DFT results

1. near-interfacial V_O in a stack of nitrided SiO<sub>2</sub> on the polar basal planes of 4H-SiC, 2.3 Å into the amorphous SiO2 from interface 1, the Si face, (0001), of 4H-SiC against nitrided SiO2, total charge 0, reaction: among the atoms of Si-Si + HF, a step that breaks Si-Si and F-H and forms Si-H, Si-H and Si-F: HISS + transition-state theory with a kT/h prefactor (remark: one path at one site in one model; a more direct path may be much lower; not checked against measurements) log10 of the forward rate constant (s⁻¹) from the ZPE-corrected barrier at 125 °C -6.4, log10 of the forward rate constant (s⁻¹) from the ZPE-corrected barrier at 400 °C 1.7, log10 of the reverse-reaction rate per second with zero-point vibrational energy correction, 125 °C -6.2, log10 of the reverse-reaction rate per second with zero-point vibrational energy correction, 400 °C 1.8
2. gas-phase oxidative addition Rh(EtCp) + HBr → RhH(EtCp)Br: PW6B95-D3(BJ)//ωB97X-D3(BJ) (remark: the same calculation in ωB97M-V missed its lab check on transition metals' reaction enthalpies) ΔH<sub>rxn</sub> at 298 K -217.7 kJ/mol
3. amorphous In-Ga-Zn oxide (In:Ga:Zn = 1:1:2), O atom (neighbours Ga at 1.85 Å (which has 4 O), Zn at 1.99 Å (3 O), Zn at 2.07 Å (3 O), Zn at 2.10 Å (4 O); 2.45 Å from the defect) at an O vacancy (charge 0; the missing O was bonded to 1 Ga and 3 Zn; nearest metals Ga at 1.4 Å, Zn at 1.7 Å, Zn at 1.7 Å, Zn at 2.3 Å and Zn at 3.3 Å): r2SCAN meta-GGA (remark: not checked against measurements; a learned potential made the glass; with the core hole its sign may differ) initial-state O 1s binding energy relative to the average for oxygen in the defect-free film 0.23 eV, initial-state O 1s core-level binding energy shift relative to the same atom in the defect-free structure 0.42 eV
4. alpha-quartz silicon(IV) oxide [P3<sub>2</sub>21, No. 154], silicon-site arsenic neighboring silicon-site gallium, charge +1, spin 1/2, about C1 symmetry, nucleus: Si with 4 O at 1.59 to 1.70 Å, 1.7 Å from the atom with the most spin: DD-PBE0 on HSE06 geometries (remark: HSE06, which gave the structure, may spread the hole too far) atomic spin population (Voronoi partitioning) -0.011 electrons
5. zincblende gallium monoarsenide, gallium on the arsenic site neighboring arsenic-site selenium, charge -1, atom: As with 4 Ga at 2.43 to 2.48 Å, 4.0 Å from the defect: HSE06 ΔSCF on r²SCAN geometries (remark: such values missed their lab check; one k-point can split like atoms by about 0.3 eV) ΔE<sub>B</sub>(As 3d) relative to the perfect crystal -0.39 eV
6. H interstitial in amorphous In-Ga-O (In:Ga = 1:1), sample #4, 180 atoms: HSE06 (relaxed in HSE06) + transition-state theory with r²SCAN prefactors (remark: a learned potential made the glass; the activation energy is too high, to judge by measurements) log10 of the frequency factor D<sub>0</sub> for diffusion in cm²/s, charge +1, 100–400 °C -1.5
7. reaction Ru(dmpd)2* → Ru(CH3C(CH2)CHC(CH2)CH2)(dmpd)* + H* on Ru(10-15) precovered with 11.8 H per nm², 1.69 nm² cell, dmpd: 2,4-dimethylpentadienyl: harmonic transition-state theory on RPBE//rev-vdW-DF2 (remark: may be too fast, as any rise to the separated fragments isn't counted) log10 of the probability of reaction per impinging gas molecule at 300 °C, provided the layer does not block it -22.8
8. bromine-terminated silicon (111) with one Si-Br bond per top-layer atom, etch step (*Si)3SiBr + HF(g) → (*Si)2SiBrF + *SiH (HF breaking the Si-Si back bond), cell area 1.15 nm²: HSE06-D3(BJ)//r²SCAN+rVV10 (remark: r2SCAN+rVV10 missed its lab check on barriers; a higher saddle may lie on the way; other bonds change too) E<sub>a</sub> (from the adsorbed state) 2.83 eV, transition-state energy relative to the separated reactants 2.67 eV
9. 4H-SiC:Tl (P63mc, [Tl] = 3.0×10²¹ cm⁻³, 6.25% of C sites), r2SCAN cell dimensions of the dopant-free crystal, periodic neutral dopants, h site 4-fold coordinated by Si, local point group 3m, spin-orbit effects excluded: r2SCAN meta-GGA (remark: not checked against measurements; the structure may be peculiar to so small a cell; another form is close in energy, and other methods may prefer it) calculated average energy of the Tl p in-gap band measured from the valence-band maximum 2.03 eV, calculated bottom of the Tl p in-gap level, above E<sub>VBM</sub> 1.39 eV, calculated thallium p gap-level top above the VBM 2.68 eV, in-gap Tl p-level filling 80 %, fraction of the Tl p level in the band gap residing on Tl 32 %
10. Cu<sub>2</sub>LaSi<sub>2</sub> [I4/mmm, No. 139], monocrystalline with (001) top facet, current flow in the plane of that facet and normal to [100], zero surface specularity: r²SCAN + a Boltzmann size-effect model (remark: not checked against measurements; its bulk resistivity comes from a calculation that missed its lab check) line resistivity at 295 K (5 nm CD, aspect ratio 1) 48.6 micro-ohm cm, line resistivity at 295 K (10 nm CD, aspect ratio 1) 30.5 micro-ohm cm, line resistivity at 295 K (20 nm CD, aspect ratio 1) 21.3 micro-ohm cm
11. abstraction reaction NH<sub>2</sub> + Ni(acac)2 → NH<sub>3</sub> + Ni(CH<sub>3</sub>C(O)CHC(CH<sub>2</sub>)O)(acac) (gas phase), acac: acetylacetonate: r²SCAN-D4//ωB97X-D3(BJ) (remark: the same calculation in ωB97M-V missed its lab check on activation energies; a ground state's spin is unsure) ΔH‡(298 K) from separated reactants on the quartet surface 0.5 kJ/mol
12. SiH3OC(CH3)(CHC(CH3)(O)) adsorbed on Ir(100): detailed balance with unit sticking on r²SCAN+rVV10//rev-vdW-DF2 (remark: the same calculation in rev-vdW-DF2 missed its lab check on binding energies; a lower, chelated state may have been missed) common logarithm of the desorption rate coefficient k<sub>des</sub> in s⁻¹ at 200 °C -7.3, common logarithm of the desorption rate coefficient k<sub>des</sub> in s⁻¹ at 300 °C -2.6, common logarithm of the desorption rate coefficient k<sub>des</sub> in s⁻¹ at 400 °C 0.6